DFT results

Task: estimate the LAK on r²SCAN geometries result for a Zn atom (bonded to 4 O; 3.53 Å from the defect) at an O vacancy holding one H (charge -1; as H on metal; the missing O was bonded to 4 Zn; nearest metals Zn at 1.7 Å, Zn at 2.1 Å, Zn at 2.2 Å, Zn at 2.7 Å and Ga at 3.1 Å) in amorphous Ga-Zn oxide (Ga:Zn = 1:5) (remark: such values missed their lab check; a learned potential made the glass; it may ionize in a larger cell; metals trap two of the electrons, and in HSE06 such forms are almost never as stable as charge +1).
Answer: quadrupole coupling C_Q of ⁶⁷Zn -21.3 MHz